According to B3LYP, Ge1 K2 Se4 Zn1 (space group P4/nbm, no. 125) has a theoretical direct band gap of 2.746 eV. At the DFT (PBEsol) level, KGdSSe (space group R3m) shows a ΔHf of -1.84 eV per atom.